First-principles data

PBEsol on HSE06 geometries run on SiO₂ (nitrided) on SiC (4H polytype, polar planes), O vacancy (charge 0; 2.3 Å into the amorphous SiO2 from the interface at the C face (000-1) of 4H-SiC; nearest its centre are Si at 1.4 Å, Si at 1.4 Å and O at 2.4 Å) in a stack (remark: atoms' shifts narrowly missed their lab check; one small model of the interface) finished: initial-state ΔBE(Si 2p) due to the defect (single atom, lower ΔBE of 2 site types 1.4 Å from defect center) = -0.12 eV, defect-induced Si 2p XPS binding energy shift in the initial-state approximation for the one atom of the higher-valued of 2 types located 1.4 Å from the center of the defect = -0.01 eV, defect-induced O 1s BE shift without final-state effects (mean of 2 atoms 2.4 Å from the defect center) = 0.07 eV, defect-induced O 1s BE shift without final-state effects (mean of 2 atoms 2.5 Å from the defect center) = 0.10 eV, defect-induced initial-state ΔE_B(O 1s) for one atom at a distance of 2.8 Å from the defect center = -0.09 eV, defect-induced initial-state ΔE_B(C 1s) for one atom at a distance of 3.0 Å from the defect center = 0.14 eV
PBEsol on HSE06 geometries run on Si(001)–SiO₂ interface model 3, Si vacancy with added 3 H (charge +1; 3.3 Å into the Si from the interface; nearest its centre are H at 1.1 Å, H at 1.2 Å and H at 1.2 Å) in a stack (remark: atoms' shifts narrowly missed their lab check; one small model of the interface) finished: defect-induced initial-state ΔE_B(Si 2p) for one atom at a distance of 2.5 Å from the defect center = -0.01 eV, defect-induced initial-state ΔE_B(Si 2p) for one atom at a distance of 2.6 Å from the defect center = 0.00 eV, defect-induced initial-state ΔE_B(Si 2p) for one atom at a distance of 2.7 Å from the defect center = -0.09 eV, defect-induced initial-state ΔE_B(Si 2p) for one atom at a distance of 2.8 Å from the defect center = 1.11 eV, defect-induced initial-state ΔE_B(Si 2p) for one atom at a distance of 3.6 Å from the defect center = 0.25 eV, defect-induced initial-state ΔE_B(Si 2p) for one atom at a distance of 3.8 Å from the defect center = 0.47 eV
PBEsol on HSE06 geometries run on nitrided SiO₂ on Si-lattice-matched strained Si₀.₇₅Ge₀.₂₅(110), N dangling bond (backed by two Si) with O in place of the N (charge 0; 0.1 Å into the amorphous SiO2 from the interface; nearest its centre are O at 0.0 Å, Si at 1.6 Å and Si at 1.6 Å) in a stack (remark: atoms' shifts narrowly missed their lab check; one small model of the interface) finished: initial-state ΔBE(Si 2p) due to the defect (single atom, lower ΔBE of 2 site types 1.6 Å from defect center) = 0.25 eV, defect-induced Si 2p XPS binding energy shift in the initial-state approximation for the one atom of the higher-valued of 2 types located 1.6 Å from the center of the defect = 0.39 eV, defect-induced initial-state ΔE_B(O 1s) for one atom at a distance of 2.5 Å from the defect center = 0.05 eV, defect-induced initial-state ΔE_B(O 1s) for one atom at a distance of 2.6 Å from the defect center = 0.04 eV, defect-induced initial-state ΔE_B(N 1s) for one atom at a distance of 2.8 Å from the defect center = 0.06 eV, defect-induced initial-state ΔE_B(O 1s) for one atom at a distance of 3.1 Å from the defect center = -0.36 eV
PBEsol on HSE06 geometries run on Si₄O₅N₂ on (001) silicon, interstitial H (charge +1; 5.4 Å into the Si from the interface; nearest its centre are H at 0.0 Å, Si at 1.6 Å and Si at 1.6 Å) in a stack (remark: atoms' shifts narrowly missed their lab check; one small model of the interface) finished: defect-induced initial-state ΔE_B(Si 2p) for one atom at a distance of 3.4 Å from the defect center = 0.33 eV, defect-induced initial-state ΔE_B(Si 2p) for one atom at a distance of 3.6 Å from the defect center = 0.34 eV, defect-induced initial-state ΔE_B(Si 2p) for one atom at a distance of 3.8 Å from the defect center = 0.32 eV, defect-induced Si 2p BE shift without final-state effects (mean of 2 atoms 3.9 Å from the defect center) = 0.32 eV, defect-induced initial-state ΔE_B(Si 2p) for one atom at a distance of 4.0 Å from the defect center = 0.33 eV, defect-induced initial-state ΔE_B(Si 2p) for one atom at a distance of 4.1 Å from the defect center = 0.30 eV
PBEsol on HSE06 geometries run on HfO2/SiO2 on Si(001), O vacancy (charge 0; 0.2 Å into the Si from the Si/SiO2 interface at the channel's lower face; nearest its centre are Si at 1.3 Å, Si at 1.3 Å and O at 2.3 Å) in a stack (remark: atoms' shifts narrowly missed their lab check; one small model of the interface) finished: initial-state ΔBE(Si 2p) due to the defect (single atom, lower ΔBE of 2 site types 1.3 Å from defect center) = -0.23 eV, defect-induced Si 2p XPS binding energy shift in the initial-state approximation for the one atom of the higher-valued of 2 types located 1.3 Å from the center of the defect = -0.17 eV, defect-induced initial-state ΔE_B(O 1s) for one atom at a distance of 2.3 Å from the defect center = 0.05 eV, defect-induced initial-state ΔE_B(O 1s) for one atom at a distance of 2.4 Å from the defect center = 0.02 eV, defect-induced initial-state ΔE_B(O 1s) for one atom at a distance of 2.9 Å from the defect center = -0.01 eV, initial-state ΔBE(Si 2p) due to the defect (single atom, lower ΔBE of 2 site types 3.0 Å from defect center) = -0.01 eV
PBEsol on HSE06 geometries run on Si₃N₄/GaN (polar faces), Si dangling bond (backed by three N) (charge 0; spin moment 1 μB; 5.1 Å into the amorphous Si3N4 from the interface at the N face (000-1) of GaN; nearest its centre are Si at 0.0 Å, N at 1.7 Å and N at 1.7 Å) in a stack (remark: atoms' shifts narrowly missed their lab check; one small model of the interface) finished: defect-induced initial-state ΔE_B(Si 2p) for one atom at a distance of 3.0 Å from the defect center = 0.03 eV, defect-induced initial-state ΔE_B(N 1s) for one atom at a distance of 3.0 Å from the defect center = 0.01 eV, defect-induced initial-state ΔE_B(N 1s) for one atom at a distance of 3.1 Å from the defect center = 0.02 eV, defect-induced Si 2p BE shift without final-state effects (mean of 2 atoms 3.1 Å from the defect center) = -0.01 eV, defect-induced initial-state ΔE_B(N 1s) for one atom at a distance of 3.4 Å from the defect center = 0.03 eV, defect-induced initial-state ΔE_B(N 1s) for one atom at a distance of 3.5 Å from the defect center = -0.01 eV
PBEsol on HSE06 geometries run on amorphous SiO₂ on an amorphous InGaZnO₄ substrate (structural model 2), O vacancy with added 2 F (charge 0; at the interface; nearest its centre are F at 1.0 Å, F at 1.6 Å and Si at 1.8 Å) in a stack (remark: atoms' shifts narrowly missed their lab check; one small model of the interface) finished: defect-induced initial-state ΔE_B(Si 2p) for one atom at a distance of 1.8 Å from the defect center = 0.31 eV, defect-induced initial-state ΔE_B(O 1s) for one atom at a distance of 2.3 Å from the defect center = 0.13 eV, defect-induced initial-state ΔE_B(In 3d) for one atom at a distance of 2.4 Å from the defect center = 0.03 eV, defect-induced initial-state ΔE_B(O 1s) for one atom at a distance of 2.4 Å from the defect center = 0.03 eV, defect-induced initial-state ΔE_B(O 1s) for one atom at a distance of 2.7 Å from the defect center = -0.17 eV, defect-induced initial-state ΔE_B(In 3d) for one atom at a distance of 2.8 Å from the defect center = -0.07 eV
PBEsol on HSE06 geometries run on coherently strained Si₀.₅Ge₀.₅ on (001) silicon, Ge vacancy (charge -1; spin moment 1 μB; 0.7 Å into the Si0.5Ge0.5 from the interface; nearest its centre are Ge at 2.0 Å, Ge at 2.0 Å and Si at 2.1 Å) in a stack (remark: atoms' shifts narrowly missed their lab check; one small model of the interface; includes a wider rearrangement of the stack; atoms move off their sites) finished: defect-induced Si 2p BE shift without final-state effects (mean of 3 atoms 3.8 Å from the defect center) = -0.31 eV, initial-state Si 2p BE shift due to the defect for the atom with the 3rd highest of 3 distinct values 3.9 Å from its center = -0.32 eV, mean defect-induced initial-state ΔE_B(Si 2p) over 3 atoms 3.9 Å from the defect's centre (2nd highest of 3 groups there) = -0.22 eV, defect-induced Si 2p XPS binding energy shift in the initial-state approximation for the one atom of the highest-valued of 3 types located 3.9 Å from the center of the defect = -0.18 eV, defect-induced initial-state ΔE_B(Si 2p) for one atom at a distance of 4.4 Å from the defect center = -0.13 eV
PBEsol on HSE06 geometries run on strained Si pseudomorphic on Si₀.₇₅Ge₀.₂₅(001), interstitial H (charge -1; 7.7 Å into the Si0.75Ge0.25 from the interface; nearest its centre are H at 0.0 Å, Si at 1.7 Å and Si at 2.4 Å) in a stack (remark: atoms' shifts narrowly missed their lab check; one small model of the interface) finished: defect-induced initial-state ΔE_B(Si 2p) for one atom at a distance of 1.7 Å from the defect center = -0.43 eV, defect-induced Si 2p BE shift without final-state effects (mean of 2 atoms 2.4 Å from the defect center) = -0.27 eV, defect-induced initial-state ΔE_B(Si 2p) for one atom at a distance of 2.5 Å from the defect center = -0.27 eV, defect-induced Si 2p BE shift without final-state effects (mean of 3 atoms 2.7 Å from the defect center) = -0.37 eV, defect-induced Si 2p BE shift without final-state effects (mean of 2 atoms 2.9 Å from the defect center) = -0.23 eV, defect-induced initial-state ΔE_B(Ge 2p) for one atom at a distance of 2.9 Å from the defect center = -0.21 eV
PBEsol on HSE06 geometries run on Al2O3 on Si(001), interstitial H (charge +1; 7.8 Å into the Si from the interface; nearest its centre are H at 0.0 Å, Si at 1.6 Å and Si at 1.6 Å) in a stack (remark: atoms' shifts narrowly missed their lab check; one small model of the interface) finished: defect-induced Si 2p BE shift without final-state effects (mean of 2 atoms 1.6 Å from the defect center) = 0.94 eV, defect-induced Si 2p BE shift without final-state effects (mean of 2 atoms 3.0 Å from the defect center) = 0.37 eV, defect-induced Si 2p BE shift without final-state effects (mean of 4 atoms 3.1 Å from the defect center) = 0.38 eV, defect-induced initial-state ΔE_B(Si 2p) for one atom at a distance of 3.8 Å from the defect center = 0.34 eV, defect-induced initial-state ΔE_B(Si 2p) for one atom at a distance of 3.9 Å from the defect center = 0.33 eV, defect-induced Si 2p BE shift without final-state effects (mean of 4 atoms 4.0 Å from the defect center) = 0.32 eV
PBEsol on HSE06 geometries run on SiO₂/GaN (polar faces), O vacancy (charge +2; 1.7 Å into the amorphous SiO2 from the interface at the N face (000-1) of GaN; nearest its centre are O at 0.8 Å, Si at 1.5 Å and Ga at 1.8 Å) in a stack (remark: atoms' shifts narrowly missed their lab check; one small model of the interface; atoms move off their sites) finished: defect-induced initial-state ΔE_B(Si 2p) for one atom at a distance of 3.5 Å from the defect center = 1.18 eV, defect-induced initial-state ΔE_B(N 1s) for one atom at a distance of 3.5 Å from the defect center = 1.22 eV, defect-induced initial-state ΔE_B(Si 2p) for one atom at a distance of 3.6 Å from the defect center = 1.60 eV, defect-induced initial-state ΔE_B(O 1s) for one atom at a distance of 3.7 Å from the defect center = 1.31 eV, defect-induced initial-state ΔE_B(Si 2p) for one atom at a distance of 3.7 Å from the defect center = 1.11 eV
PBEsol on HSE06 geometries run on SiO₂/Si₃N₄, N dangling bond (backed by two Si) with Se in place of the N (charge 0; 4.2 Å into the amorphous Si3N4 from the interface; nearest its centre are Se at 0.0 Å, Si at 2.1 Å and Si at 2.2 Å) in a stack (remark: atoms' shifts narrowly missed their lab check; one small model of the interface) finished: initial-state ΔBE(Si 2p) due to the defect (single atom, lower ΔBE of 2 site types 3.0 Å from defect center) = -0.04 eV, defect-induced Si 2p XPS binding energy shift in the initial-state approximation for the one atom of the higher-valued of 2 types located 3.0 Å from the center of the defect = 0.09 eV, defect-induced initial-state ΔE_B(Si 2p) for one atom at a distance of 3.1 Å from the defect center = 0.02 eV, defect-induced initial-state ΔE_B(N 1s) for one atom at a distance of 3.1 Å from the defect center = 0.07 eV, initial-state ΔBE(N 1s) due to the defect (single atom, lower ΔBE of 2 site types 3.2 Å from defect center) = -0.23 eV, defect-induced N 1s XPS binding energy shift in the initial-state approximation for the one atom of the higher-valued of 2 types located 3.2 Å from the center of the defect = -0.08 eV